Simulation summary

formula & symmetry & system & method & remark & result \\
\hline
InSbS3 & Cmc21 & (010) surface & the study of adsorption in HSE06+D4 (starting from r²SCAN+rVV10's structures) & - & E$_{ads}$(H) from HSE06+D4 1.04 eV \\
Zn$_{2}$Pd$_{8}$Sb(51$\bar{1}$) slab & C2/m & - & the study of adsorption in HSE06+D4 (starting from r²SCAN's structures) & - & E$_{ads}$(H) from HSE06+D4 -0.70 eV; E$_{ads}$(S) from HSE06+D4 -1.28 eV; hydrogen adsorption energy minus sulfur adsorption energy using HSE06 with the D4 dispersion correction 0.58 eV \\
Sc2SiS & Cmcm & (010) surface & the study of adsorption in HSE06+D4 (starting from r²SCAN's structures) & - & E$_{ads}$(H) from HSE06+D4 0.39 eV \\
CuAu-I-type Ga$_{2}$SbAs(112) slab & - & - & the study of adsorption in HSE06+D4 (starting from r²SCAN's structures) & - & E$_{ads}$(H) from HSE06+D4 0.57 eV \\
MoNbC(101) slab & Fdd2 & - & the study of adsorption in HSE06+D4 (starting from r²SCAN's structures) & on one of two sides that nearly tie & E$_{ads}$(H) from HSE06+D4 -1.07 eV; E$_{ads}$(Cl) from HSE06+D4 -2.55 eV; hydrogen adsorption energy minus chlorine adsorption energy using HSE06 with the D4 dispersion correction 1.48 eV \\
HfRhBi & F-43m & (100) surface & the study of adsorption in HSE06+D4 (starting from r²SCAN's structures) & - & E$_{ads}$(H) from HSE06+D4 -0.46 eV; energy of adsorption of CO from the D4-corrected HSE06 hybrid functional -1.79 eV; ΔΔE_ads(H − CO) with the D4-corrected HSE06 hybrid functional 1.34 eV \\
Zr$_{4}$MgC$_{3}$(0001) slab & R$\bar{3}$m & - & the study of adsorption in HSE06+D4 (starting from r²SCAN's structures) & - & E$_{ads}$(H) from HSE06+D4 -1.61 eV; E$_{ads}$(S) from HSE06+D4 -4.25 eV; hydrogen adsorption energy minus sulfur adsorption energy using HSE06 with the D4 dispersion correction 2.64 eV \\
GaIrLa$_{2}$(10$\bar{1}$) slab & P2$_{1}$/m & - & the study of adsorption in HSE06+D4 (starting from r²SCAN's structures) & - & E$_{ads}$(H) from HSE06+D4 -0.98 eV; E$_{ads}$(S) from HSE06+D4 -3.47 eV; hydrogen adsorption energy minus sulfur adsorption energy using HSE06 with the D4 dispersion correction 2.49 eV \\
ZrHf$_{2}$Ge$_{2}$(311) slab & Cmmm & - & the study of adsorption in HSE06+D4 (starting from r²SCAN's structures) & - & E$_{ads}$(H) from HSE06+D4 -1.46 eV; energy of adsorption of OH from the D4-corrected HSE06 hybrid functional -2.598 eV; ΔΔE_ads(H − OH) with the D4-corrected HSE06 hybrid functional 1.14 eV \\
SnAlMo$_{3}$Nb$_{3}$(10$\bar{1}$1) slab & R3 & - & the study of adsorption in HSE06+D4 (starting from r²SCAN's structures) & - & E$_{ads}$(H) from HSE06+D4 -1.24 eV; E$_{ads}$(N) from HSE06+D4 -2.54 eV; hydrogen adsorption energy minus nitrogen adsorption energy using HSE06 with the D4 dispersion correction 1.30 eV \\
β-SiC(110) slab & - & - & the study of adsorption in HSE06+D4 (starting from r²SCAN's structures) & at this coverage & E$_{ads}$(H) from HSE06+D4 -1.10 eV \\
ZrCuGe & Pnma & (210) surface & the study of adsorption in HSE06+D4 (starting from r²SCAN's structures) & - & E$_{ads}$(H) from HSE06+D4 -0.78 eV; energy of adsorption of OH from the D4-corrected HSE06 hybrid functional -1.46 eV; ΔΔE_ads(H − OH) with the D4-corrected HSE06 hybrid functional 0.68 eV \\
ZnMgO$_{2}$(010) slab & Pmc2$_{1}$ & - & the study of adsorption in HSE06+D4 (starting from r²SCAN's structures) & at this coverage & E$_{ads}$(H) from HSE06+D4 0.395 eV \\
Al$_{2}$ZnO$_{4}$ spinel(100) slab & - & - & the study of adsorption in HSE06+D4 (starting from r²SCAN's structures) & - & E$_{ads}$(H) from HSE06+D4 -0.45 eV \\
ZnO(110) slab & F$\bar{4}$3m & - & the study of adsorption in HSE06+D4 (starting from r²SCAN's structures) & at this coverage & E$_{ads}$(H) from HSE06+D4 0.45 eV \\
TiGeSi(113) slab & Fdd2 & - & the study of adsorption in HSE06+D4 (starting from r²SCAN's structures) & on one of two sides that nearly tie & E$_{ads}$(H) from HSE06+D4 -0.307 eV \\